Computed values

At the r2SCAN on HSE06 geometries level, the Y–Li complex (Y(Hf)–Li(i)) in monoclinic HfO2 (charge -1, spin 1/2, about C1 symmetry, nucleus: Hf with 7 O at 2.08 to 2.26 Å, 3.21 Å from the atom with the most spin) (remark: hardly checked against measurements for such a metal; this charge is never the stable one; the orbital term is left out, and may be large; the isotropic part lacks core polarization) shows a ¹⁷⁷Hf isotropic hyperfine parameter a_iso of -21.6 MHz and an axial part (A∥ − A_iso)/2 of the ¹⁷⁷Hf hyperfine tensor of 4.94 MHz. According to r2SCAN, a Zn atom (bonded to 4 O; 3.33 Å from the defect) at an O vacancy holding two H (charge 0; as two H on metals; the missing O was bonded to 3 In; nearest metals In at 1.9 Å, In at 2.3 Å, In at 2.4 Å, Zn at 3.2 Å and Zn at 3.3 Å) in a-InZnO (In:Zn = 1:1) (remark: not checked against measurements; a learned potential made the glass; includes a lasting rearrangement of the glass; with the core hole its sign may differ) has a Zn 1s binding energy shift in the initial-state approximation, relative to the Zn mean in the pristine film of 0.00 eV and a change in the atom's initial-state Zn 1s binding energy on introducing the defect of -0.06 eV. At the r2SCAN with a full core hole level, an O atom (neighbours Ga at 1.80 Å (which has 4 O), Ga at 1.83 Å (4 O), In at 2.17 Å (6 O)) in amorphous InGaZnO4 with a low mass density of 5.53 g cm⁻³ (pristine, quenched model 7, 1 eV broadening, energies calibrated against the measured ZnO peak) (remark: such values missed their lab check; a learned potential made the glass) shows an onset energy of the oxygen K-edge NEXAFS spectrum at the 0.25 Mb level of 532.61 eV, an intensity-weighted mean energy of the O K-edge absorption (528–548 eV) of 538.92 eV, an energy position of peak 1 of 3 in the O K-edge X-ray absorption near-edge structure of 534.3 eV, a hν at the 2nd of 3 O K-edge absorption maxima of 537.1 eV and an O K-edge photoabsorption peak location (no. 3 of 3) of 546.8 eV. According to LAK with a full core hole on r2SCAN geometries, an O atom (neighbours Zn at 1.94 Å (which has 3 O), Zn at 1.98 Å (4 O), Zn at 1.98 Å (4 O), In at 2.16 Å (5 O); 3.17 Å from the defect) at an O vacancy (charge +2; the missing O was bonded to 1 In and 2 Zn; nearest metals In at 2.2 Å, Zn at 2.7 Å, Zn at 2.8 Å, Zn at 2.8 Å and Zn at 3.0 Å) in amorphous phase of In-Ga-Zn-O with 5:1:6 cation stoichiometry (broadening = 1 eV, energy calibrated to expt. ZnO peak) (remark: not checked against measurements; a learned potential made the glass; includes a lasting rearrangement of the glass) has an O K-edge absorption cross section at the 1st of 2 peaks of 0.94 Mb and a maximum cross-section σ_max of O K-edge absorption peak 2 of 2 of 0.46 Mb. At the r2SCAN ΔSCF on HSE06 geometries level, an O atom (bonded to 2 Si at 1.61 to 1.62 Å with an angle of 138°; 3.8 Å from the defect's centre; 0.3 Å into the Si from the interface) at C on Si's site with added H (charge 0; spin moment 1 μB; 3.7 Å into the Si from the interface) in a stack of SiO2/Si(001) (remark: atoms' shifts narrowly missed their lab check; one small model of the interface; the mean of any spin-split line) shows an O 1s chemical shift relative to the same atom in the absence of the defect of -0.02 eV. According to harmonic transition-state theory on optB88-vdW//rev-vdW-DF2, the reaction Ir(cod)(Cp)* → Ir(cyclo[CCH2CH2CHCHCH2CH2CH])(Cp)* + H* on Ir(111) precovered with 5.6 CO per nm² (1.61 nm² cell, cod: 1,5-cyclooctadiene) (remark: the same calculation in rev-vdW-DF2 missed its lab check on clean surfaces' barriers; any barrier to entering the layer is left out; may be too fast, as any rise to the separated fragments isn't counted) has a log10 of the reactive sticking coefficient at 300 °C, neglecting site blocking by the layer of -0.3. At the r2SCAN+rVV10 level, (Si, Ce):Hf0.5Zr0.5O2, antipolar orthorhombic Pbca, Si/(all cations) = 6.25%, Ce/(all cations) = 6.25% (fully relaxed Hf14Zr14Si2Ce2O64 supercell, one special quasi-random structure) shows an effective coordination number around Ce of 6.7, an average length of bonds to Ce of 2.263 Å, an effective coordination number around O of 3.1 and an average length of bonds to O of 2.091 Å. At the HSE06 on r2SCAN+rVV10 geometries level, rocksalt-structured ZnS with substitutional Mg at a cation fraction of 50% (fully relaxed Zn24Mg24S48 supercell, one special quasi-random structure) (remark: not checked against measurements) shows a valence-band-edge shift from the wurtzite phase, referenced to the anions of 0.47 eV and a shift of the conduction band minimum from its wurtzite-phase value, referenced to the anions of -1.71 eV. At the optB88-vdW//rev-vdW-DF2 level, Al(N(CH3)2) adsorbed on Al/Rh-terminated RhAl(110) precovered with 5.9 P per nm² (cell cross-section 1.01 nm^2) (remark: the same calculation in rev-vdW-DF2 missed its lab check on clean surfaces; the surface itself rearranges) shows a reaction energy to form it from solid aluminum and gaseous CH4, NH3 and H2 of -0.73 eV and a ΔΔE_ads vs. clean surface (positive = weaker binding) of -0.53 eV. At the BEEF-vdW on rev-vdW-DF2 geometries level, an ordered monolayer of the thiol C12H26S (R-SH → RS* + H*, R = dodecyl, H* on a surface anion) on clean α-Al2O3(1-102) surface (4.11 molecules/nm², 1 per cell) (remark: not checked against measurements) shows a ΔE_rxn per molecule (vs uncoated surface + gas, negative if favourable) of -1.76 eV. At the r2SCAN+rVV10 level, the reaction CH3* + H* → CH4(g) (recombinative desorption) at two bonded surface atoms (In-CH3 and P-H) on otherwise clean A-face InP(111) in the 2×2 reconstruction (periodic surface cell, 1.80 nm²) shows a d(C–H) at the TS (bond formed) of 1.63 Å, a transition-state interatomic distance of the In–C bond broken in the reaction of 2.36 Å, a transition-state interatomic distance of the P–H bond broken in the reaction of 1.65 Å and a lower bound on the imaginary frequency of the transition state of 1150 cm-1. At the HSE06 level, the As–B complex (As(Si)–B(C)) in 4H-SiC (lowest-energy structure taken separately for each charge) (remark: not checked against measurements) shows a P_min (q = +1, EF at VBM), lowest principal value of the elastic dipole tensor Pij (P > 0 for expansion) of 5.0 eV, an elastic dipole P_mid (intermediate eigenvalue, positive for outward expansion of the crystal), charge +1, EF = VBM of 9.4 eV and a maximum eigenvalue of the elastic dipole tensor Pij for q = +1 and EF = E_VBM (positive = expansive) of 13.6 eV. According to r2SCAN with half a core hole, an O atom (neighbours Ga at 1.85 Å (which has 3 O), Zn at 1.93 Å (5 O), In at 2.07 Å (5 O); 2.33 Å from the defect) at an O vacancy (charge 0; the missing O was bonded to 1 In and 2 Ga; nearest metals Ga at 1.1 Å, Ga at 1.7 Å, In at 2.6 Å, In at 3.0 Å and Zn at 3.3 Å) in amorphous phase of In-Ga-Zn-O with 2:1:1 cation stoichiometry (broadening = 1 eV, energy calibrated to expt. ZnO peak) (remark: not checked against measurements; a learned potential made the glass) has an O K-edge absorption cross section at the 1st of 5 peaks of 0.60 Mb, a maximum cross-section σ_max of O K-edge absorption peak 2 of 5 of 0.93 Mb, an oxygen K-edge X-ray absorption cross section at peak 3 of 5 of 0.81 Mb, an O K-edge XAS peak cross-section (peak 4 of 5) of 0.96 Mb and an O K-edge XAS peak cross-section (peak 5 of 5) of 0.62 Mb. At the ωB97X-D3(BJ) level, gaseous MoH(EtCp)2Cl shows a magnitude of the dipole moment of 4.72 D. According to G0W0@ωB97X-D3(BJ)//ωB97X-D3(BJ), gaseous Ru(allyl) (name: (allyl)ruthenium) (remark: not checked against measurements) has a binding energy of occupied level 7 counted down from the HOMO, degenerate levels counted once of 7.9 eV, a binding energy of occupied level 8 counted down from the HOMO, degenerate levels counted once of 9.2 eV, a binding energy of occupied level 9 counted down from the HOMO, degenerate levels counted once of 10.4 eV, a binding energy of occupied level 10 counted down from the HOMO, degenerate levels counted once of 12.7 eV, a binding energy of occupied level 11 counted down from the HOMO, degenerate levels counted once of 13.2 eV and a binding energy of occupied level 12 counted down from the HOMO, degenerate levels counted once of 14.1 eV. According to rev-vdW-DF2//r2SCAN+rVV10, the reaction N-H* + YCp3 → N-Y(C5H5)2* + CpH (first ligand exchange) on β-Si3N4(0001) with 6.0 NH2 and 6.0 NH per nm² (1.50 nm² cell) (remark: r2SCAN+rVV10 missed its lab check on barriers) has an activation energy from the adsorbed state of 1.62 eV, a ΔE‡ relative to separated reactants of 0.71 eV, a reverse barrier from the adsorbed products of 0.66 eV and an overall kinetic barrier (largest E_later − E_earlier over all pairs of states, counting desorption) of 1.62 eV.